TiS2 (space group I-42d), at 1.5 GPa
functional: PBEsol
remark: doubtful
hole mass (harmonic mean over directions): 1.834 m_e

In₂GaAlO₆ (space group P6̄m2, No. 187)
functional: LDA
hole mass (harmonic mean over directions): 1.823 m_e

Hf₂ZrSnO₈ (space group Pm, No. 6)
functional: r2SCAN
remark: doubtful
hole mass (harmonic mean over directions): 1.892 m_e

In₅Ga₃Se₅S₃ (space group Pm, No. 6), biaxially strained by +2% in the (001) plane
functional: PBE+D3(BJ)
remark: doubtful: the gap is so narrow that the bands may be inverted
hole mass (harmonic mean over directions): 0.104 m_e

InScZnO₄ (space group R3m, No. 160), at a pressure of 8 GPa
functional: LDA
hole mass (harmonic mean over directions): 1.812 m_e

ordered Sn₁.₅Ge₁.₅N₄ (space group C2, No. 5)
functional: RPBE
hole mass (harmonic mean over directions): 1.550 m_e

InScSi₂O₇ (space group C2, No. 5)
functional: PBEsol
hole mass (harmonic mean over directions): 2.507 m_e

ScIn₂AlO₆ (space group R3, No. 146), +2% strain applied along the [0001] axis
functional: PBEsol
remark: doubtful
hole mass (harmonic mean over directions): 2.096 m_e

CsAu₃SbCl (space group P3m1, No. 156)
functional: PBEsol
hole mass (harmonic mean over directions): 0.317 m_e

Be₂ZnH₆ (space group C222, No. 21)
functional: mBJ
remark: doubtful
hole mass (harmonic mean over directions): 2.574 m_e

rock-salt AgCl (space group Fm-3m), +0.8% biaxial strain in the (111) plane
functional: PBE+D3(BJ)
remark: doubtful
hole mass (harmonic mean over directions): 0.686 m_e

Cd₂HgZnS₄ (space group P3m1, No. 156)
functional: PBEsol
hole mass (harmonic mean over directions): 0.242 m_e